Au2Al3 (space group P-3m1) was studied in DFT (PBEsol), where its directionally averaged bare plasma frequency equals 6.816 eV, its in-plane Drude plasma frequency equals 7.020 eV, its ω_p ∥ c equals 6.388 eV, its ρ_0λ averaged over transport directions equals 11.53 10⁻¹⁶ Ω m², its ab-plane ρ × λ equals 11.02 10⁻¹⁶ Ω m² and its product of resistivity and electron mean free path along the c direction equals 12.71 10⁻¹⁶ Ω m². alpha-tellurium dioxide (space group P41212) ((110) biaxial strain, ε = -1%) was studied in optB86b-vdW, where its computed electronic band gap equals 2.99 eV. When unstrained TeO2 (P41212) is measured, the optical gap is 3.5 eV. TiSi (space group P4/mmm) was studied in DFT-LDA, where its density of electronic states g(E) within roughly 0.2 eV on either side of the Fermi level equals 0.510 states/eV per atom and its mean magnitude of the group velocity on the Fermi surface equals 4.927 10⁵ m/s. Within HISS, CdSiN2 (space group I-42d) (at 15 GPa) is found to have a computed direct band gap of 4.821 eV. Within r2SCAN meta-GGA, Ca3Al2As4 (space group C2/c) is found to have a volume per atom of 24.2 Å^3/atom. Within optB88-vdW, HfCuGeSi (space group P4/nmm) is found to have a computed electronic band gap of 0.00 eV. Within DFT-LDA, VWIrNi (space group Pmmm) is found to have a density of electronic states g(E) within roughly 0.2 eV on either side of the Fermi level of 0.585 states/eV per atom and a mean magnitude of the group velocity on the Fermi surface of 4.809 10⁵ m/s. Within HSE06 hybrid DFT, cadmium metaphosphate (CdP2O6) (space group P-31m) (remark: doubtful: it includes the strain energy of another functional's geometry) is found to have an enthalpy of formation of -1.97 eV atom⁻¹. Fe2GaC (space group C2/m) was studied in r2SCAN meta-GGA (remark: not the ground state), where its average nearest-neighbor distance at the 3-coordinate Fe site equals 1.918 angstrom. BaCaCu (space group I4mm) was studied in r²SCAN+SOC, where its density of electronic states g(E) within roughly 0.2 eV on either side of the Fermi level equals 0.958 states/eV per atom and its mean magnitude of the group velocity on the Fermi surface equals 3.568 10⁵ m/s. hexagonal InGaO3 (space group P63/mmc) ((11-20) biaxial strain, ε = +0.8%) was studied in HSE06 hybrid DFT, where its computed electronic band gap equals 3.17 eV. As measured, unstrained InGaO3 (β-Ga2O3 type, C2/m) has a band gap of 3.3 eV (approximate). Nb5Ga (space group Cmmm) was studied in r2SCAN meta-GGA, where its density of electronic states g(E) within roughly 0.2 eV on either side of the Fermi level equals 0.842 states/eV per atom. MgCdZn2S4 (space group I-42m) was studied in vdW-DF2, where its enthalpy of formation equals -1.11 eV atom⁻¹. RhAgCu4 (space group P4/mmm) was studied in r2SCAN meta-GGA, where its calculated density equals 10.01 g/cm3, its ⟨d_NN⟩ equals 2.523 angstrom, its a-axis lattice constant equals 2.760 angstrom, its lattice constant c equals 10.13 angstrom and its average nearest-neighbor distance at the 12-coordinate Ag site equals 2.728 angstrom. Nb2Mo3N5 (space group P-6m2) was studied in LDA (VWN), where its computed electronic band gap equals 0.00 eV. Mg2Cd3S3Se2 (space group R3m) ((0001) biaxial strain, ε = +3%) was studied in DFT (PBEsol), where its lowest zone-centre optic mode frequency (negative when imaginary) equals 28.60 cm^-1. Within HSEsol, Sc3RuAg2 (space group P4/mmm) (uniaxial [001] strain of -1%) is found to have a volume per atom of 18.2 Å^3/atom. Within r2SCAN meta-GGA, GdSiO (space group C2/m) is found to have an incompressibility of 109 GPa. Within AFQMC, selenium(IV) oxide (SeO2) (space group Ama2) is found to have a cohesive energy (E_coh) of 3.399 eV atom⁻¹. Within DFT (PBEsol), CsCaSb (space group P4/nmm) is found to have a n_avg (long-wavelength limit, mean over directions) of 2.532. Within DFT (PBEsol), MgHg2Zn2S5 (space group Imm2) is found to have a hole effective mass (harmonic mean over directions) of 0.337 m0, an arithmetic mean of the Voigt and Reuss shear moduli of 21.61 GPa, a VRH-averaged elastic modulus E of 58.49 GPa, an isotropic Poisson ratio (VRH) of 0.353 and a polycrystalline longitudinal elastic wave velocity v_l of 4.213 km/s. Within DFT (PBEsol), RhZn2Al6 (space group P-62m) is found to have an incompressibility of 95 GPa. Ag2GeSiS4 (space group Fmm2) was studied in DFT-LDA, where its enthalpy of formation equals -0.41 eV atom⁻¹. SrCu2O4 (space group Pmna) was studied in PET-OMAD-S (machine-learned potential) (remark: without LO-TO splitting), where its highest optical phonon frequency at Γ equals 686 cm^-1. Within r2SCAN meta-GGA, ZrTa2Hf3 (space group P4/mmm) is found to have an enthalpy of formation of 0.19 eV atom⁻¹. CsMg2Hg2As3 (space group Pmmm) was studied in DFT (PBEsol), where its volume per atom equals 26.5 Å^3/atom. SbInSe3 (space group P21/m) was studied in DFT (PBEsol) (remark: without LO-TO splitting), where its highest optical phonon frequency at Γ equals 198 cm^-1. NiTa2S2O4 (space group Cm) was studied in DFT (PBEsol) (remark: doubtful), where its spin polarisation near the Fermi level equals -13.37 % and its maximum zone-centre vibrational frequency of the computational cell equals 803.4 cm^-1. Mg2RuIn2Ga (space group C2/m) was studied in DFT-LDA, where its density of electronic states g(E) within roughly 0.4 eV on either side of the Fermi level equals 0.438 states/eV per atom. Within AM05, Pt2Ge2TeS (space group P21) (at 20 GPa) is found to have a computed direct band gap of 0.991 eV. Within DFT (PBEsol), FrAlS2 (space group C2/c) is found to have a hole effective mass (harmonic mean over directions) of 1.947 m0, an arithmetic mean of the Voigt and Reuss shear moduli of 8.26 GPa, a VRH-averaged elastic modulus E of 21.29 GPa, an isotropic Poisson ratio (VRH) of 0.289 and a polycrystalline longitudinal elastic wave velocity v_l of 2.577 km/s. HfAuCuZn (space group F-43m) was studied in HSE06 hybrid DFT, where its C44 equals 58.84 GPa and its isotropic Poisson ratio (VRH) equals 0.391.